## LaGeTe3 (P-31m)
MACE-MPA-0+D3(BJ) (machine-learned potential) results
volume: 34.1 Å³ per atom

## GaAlN2 (#156), P3m1 site ordering, fraction of unlike pairs = 25%
PET-MAD-S 1.6+D3(BJ) (machine-learned potential) results
volume: 10.8 Å³ per atom

## NiPb3O4 (#167)
MACE-MPA-0 (machine-learned potential) results
lowest optical phonon at the zone centre (negative if imaginary): -176.4 cm⁻¹

## SnCdPb2Te4 (#123), P4mm site ordering, fraction of unlike pairs = 57%
PBEsol results
remark: doubtful
density of states within about 0.4 eV of the Fermi level: 0.180 states/eV per atom

## PtAgB (#164), -1% uniaxial strain parallel to [11-20]
PET-OMAD-S (machine-learned potential) results
volume: 13.1 Å³ per atom

## PtLaSbO6 (#149), -1.6% equibiaxial strain in (10-10)
HSE06+BSE results
remark: doubtful
binding energy of the lowest direct exciton: 1.776 eV

## Ag6Pt (#139)
AM05 results
remark: doubtful: it includes the strain energy of another functional's geometry
formation energy: 0.01 eV per atom

## SnGeSi10 (#156)
GFN1-xTB (tight binding) results
shear modulus (Hill average): 36.97 GPa
Young's modulus (Hill average): 95.98 GPa
elastic constant C11: 131.7 GPa
elastic constant C12: 56.45 GPa
elastic constant C13: 45.85 GPa
elastic constant C33: 153.2 GPa

## Re2AlGaSi2 (Pmma)
HSEsol results
remark: doubtful: it includes the strain energy of another functional's geometry
energy relative to the P4mm order: 5.774 meV/atom

## Nb3Te2 (I4/mmm)
rev-vdW-DF2 results
elastic constant C33: 61.88 GPa
elastic constant C44: 11.57 GPa
Poisson's ratio (Hill average): 0.281

## Pb2SeS (#115)
SCAN+rVV10 results
formation energy: -0.32 eV per atom

## SnSi5N8 (#82), at the lattice parameters of GeSi5N8
vdW-DF3-opt2 results
theoretical smallest direct gap: 3.844 eV